{"compound": "AgCu7 (1 0 0) surface", "space_group": "I4/mmm", "system": "9.1 Å thick film", "method": "r2SCAN meta-GGA", "workfunction [eV]": 4.4}
{"compound": "FePtCu (1 0 0) surface", "space_group": "Imm2", "system": "4.0 Å thick film", "method": "HSE06 hybrid DFT", "remark": "doubtful", "workfunction [eV]": 4.2}
{"compound": "MgY2S3", "system": "thin film exposing the (100) face, t_film ≈ 8 Å, surface ∥ parent {110}_cubic, outermost Y → Sc", "method": "r2SCAN meta-GGA", "workfunction [eV]": 3.0}
{"compound": "CaRuO3", "system": "thin film exposing the (001) face, approximately 8 Å thick", "method": "DFT-LDA", "workfunction [eV]": 4.4}
{"compound": "RuIrCuAl", "space_group": "P4mm", "system": "(110) surface, 4.0 Å film", "method": "HSE06 hybrid DFT", "workfunction [eV]": 4.9}
{"compound": "V5Cr4 (1 1 0) surface", "space_group": "I4/mmm", "system": "18.4 Å thick film", "method": "HSEsol", "workfunction [eV]": 5.1}
{"compound": "Ca5RhPd4 (1 1 0) surface", "space_group": "P4/mmm", "system": "5.0 Å thick film", "method": "DFT (PBEsol)", "workfunction [eV]": 2.7}
{"compound": "Y4CoAg (1 1 0) surface", "space_group": "C2/c", "system": "13.5 Å thick film", "method": "rMS-RPBEl", "workfunction [eV]": 3.0}
{"compound": "Nb4Ru5Zn (1 1 0) surface", "space_group": "P4/mmm", "system": "8.9 Å thick film", "method": "HSE06 hybrid DFT", "workfunction [eV]": 4.6}
{"compound": "face-centered cubic Zr (1 1 0) surface", "system": "7.9 Å thick film", "method": "DFT (PBEsol)", "workfunction [eV]": 3.3, "experimental value": "Zr (P63/mmc): work function = 4 eV (polycrystal, preferred literature value)"}
{"compound": "ScNi4As2 (0 0 1) surface", "space_group": "P4_2/mnm", "system": "3.7 Å thick film", "method": "HSE06 hybrid DFT", "workfunction [eV]": 4.8}
{"compound": "BaCu8P4 (1 0 0) surface", "space_group": "P-1", "system": "5.0 Å thick film", "method": "DFT (PBEsol)", "workfunction [eV]": 4.7}
{"compound": "FeRh5Pt4 (1 0 1) surface", "space_group": "P4/mmm", "system": "10.7 Å thick film", "method": "r2SCAN meta-GGA", "remark": "not the ground state; doubtful", "workfunction [eV]": 4.8}
{"compound": "CoAl5", "space_group": "P-3m1", "system": "(10-10) surface, 9.7 Å film", "method": "HSE06 hybrid DFT", "remark": "doubtful", "workfunction [eV]": 4.1}
{"compound": "Ti2TaW2Mo4", "space_group": "C2/m", "system": "(100) surface, 12.7 Å film", "method": "DFT (PBEsol)", "workfunction [eV]": 4.3}
{"compound": "TiPo (10-10) surface", "space_group": "P6_3/mmc", "system": "9.7 Å thick film", "method": "DFT-LDA", "workfunction [eV]": 3.9}